bare Ru(0001), reaction HfCp(OMe)3 → C8H13HfO3* + H* (by C-H scission; HfCp(OMe)3 = (cyclopentadienyl)trimethoxohafnium) at a full inhibitor layer of aniline (bound by aniline → C6H6N* + ½ H2; 1.9 per nm²), 1.57 nm² cell / r2SCAN+rVV10 / Bader charge of the reacting Ru atom at the transition state: 0.07 e / Bader charge of the reacting C atom at the transition state: -0.32 e / Bader charge of the reacting H atom at the transition state: -0.02 e
a-InGaZnO (In:Ga:Zn = 3:1:2), O atom (bonded to 2 In and 1 Ga at 1.95 to 2.10 Å), defect-free, quenched sample 1 / DFT-r2SCAN (remark: such values missed their lab check; a learned potential made the glass) / quadrupole coupling C_Q of ¹⁷O: 4.84 MHz / field-gradient asymmetry η: 0.36
gas-phase ion-pair formation e⁻ + AlCl2(OiPr) → AlCl2⁻ + OiPr⁺ (rearranged) + e⁻ / r2SCAN-D4//ωB97X-D3(BJ) (remark: not checked against measurements) / thermochemical threshold energy at 0 K: 8.22 eV
Al-doped rutile TiO2 with 1 Al replacing Ti and 1 interstitial H per 8 formula units, lowest arrangement found, (110) film clamped to the lattice of MoO2, space group P1 / r2SCAN+rVV10 (remark: not checked against measurements) / effective coordination number of Ti: 5.3 / largest displacement of Ti from its ideal site: 0.27 Å / largest displacement of O from its ideal site: 0.19 Å / mean bond length of H: 0.975 Å / shortest bond of H: 0.975 Å / effective coordination number of H: 1
isolated neutral F–Ba atom pair, lowest electronic state found, the interaction energy over the bare nuclei's repulsion / scalar-relativistic r2SCAN (remark: not checked against measurements) / screening function (1.1 Å apart): 0.00639 / screening function (1.2 Å apart): 0.00396 / screening function (1.3 Å apart): 0.00230 / screening function (1.4 Å apart): 0.00113 / screening function (1.5 Å apart): 0.000279 / screening function (1.6 Å apart): -0.000366
α-quartz SiO2, O vacancy next to a Si vacancy, charge -2 / DFT-r2SCAN (remark: such values missed their lab check) / initial-state O 1s binding-energy shift from the perfect crystal (one atom 3.3 Å from the defect's centre, the higher in value of 2 sorts there): -0.96 eV / initial-state O 1s binding-energy shift from the perfect crystal (one atom 3.5 Å from the defect's centre): -4.85 eV / initial-state O 1s binding-energy shift from the perfect crystal (one atom 3.9 Å from the defect's centre): -2.37 eV / initial-state O 1s binding-energy shift from the perfect crystal (one atom 4.7 Å from the defect's centre): -2.10 eV / initial-state O 1s binding-energy shift from the perfect crystal (one atom 4.8 Å from the defect's centre): -1.97 eV / initial-state O 1s binding-energy shift from the perfect crystal (one atom 5.6 Å from the defect's centre): -2.11 eV
Zr_Mo–V_Te complex in free-standing monolayer 2H-MoTe2 / dielectric-dependent range-separated hybrid r2SCAN (remark: such values missed their lab check) / transition level above valence band (+1/0): 0.13 eV / transition level below conduction band (+1/0): 1.78 eV / transition level relative to the vacuum level (+1/0): -5.27 eV / transition level above valence band (0/-1): 0.75 eV / transition level below conduction band (0/-1): 1.15 eV / transition level relative to the vacuum level (0/-1): -4.65 eV
monoclinic HfO2 (P2_1/c, No. 14), Mo interstitial, net spin 2 μB at charge +2 and 1 μB at charge +1, in a metastable form at charge +1 / DFT-r2SCAN (remark: such values missed their lab check) / relaxation energy (charge +2, from the geometry of charge +1): 0.85 eV / Huang Rhys factor (charge +2, from the geometry of charge +1): 22 / effective phonon energy (charge +2, along the +2/+1 configuration coordinate): 30 meV / relaxation energy (charge +1, from the geometry of charge +2): 0.83 eV / Huang Rhys factor (charge +1, from the geometry of charge +2): 22 / effective phonon energy (charge +1, along the +2/+1 configuration coordinate): 30 meV
a-Al2O3 (7.2 OH/nm²), tricarbonyl(trimethylenemethane)ruthenium adsorbed on a full inhibitor layer of aniline (bound by aniline + OH* → C6H6N* + H2O; 4.5 per nm²), 1.11 nm² cell / HSE06-D3(BJ)//r2SCAN+rVV10 (remark: not checked against measurements; one patch of a glass that a learned potential made; the slab has a lower form) / molecular adsorption energy (negative if bound): -0.50 eV
InGaZnO4 in the amorphous phase, O atom (of a hydroxyl; neighbours Ga at 1.89 Å (which has 4 O), Ga at 1.89 Å (4 O); H at 1.005 Å; 1.0 Å from the defect) at interstitial H (charge +1; as a hydroxyl; nearest metals Ga at 2.4 Å, Zn at 2.6 Å, Ga at 2.6 Å, Ga at 3.1 Å and Zn at 3.1 Å) / DFT-r2SCAN (remark: not checked against measurements; a learned potential made the glass; without the cell's charged background, about 0.2 eV higher per unit of positive charge; with the core hole its sign may differ) / initial-state O 1s binding-energy shift (relative to its element's mean in the defect-free film): 1.42 eV / initial-state O 1s binding-energy shift (relative to the same atom without the defect): 1.33 eV
NiSi2 (Fm-3m, No. 225), Si self-interstitial / PBEsol + transition-state theory with r2SCAN vibrations (remark: the same calculation in r2SCAN missed its lab check on diffusion in compounds; its lowest form is Si on Ni's site plus Ni interstitial) / log10 of the defect's own diffusion coefficient in cm²/s at 300 °C: -9.1
AlN (P6_3mc, No. 186), ordered alloy with beryllium at a site fraction x = 1/8 on the aluminum sublattice, wurtzite structure, neutral Al7BeN8 cell of symmetry P3m1, in shear on (10-10) along [-12-10], other stresses relaxed / DFT-r2SCAN (remark: not checked against measurements; earlier instabilities weren't tested) / ideal shear strength (first peak of the true stress): 17.1 GPa / engineering shear strain at the peak stress: 23.2 % / change in the ideal shear strength from the pure host's: -14.0 %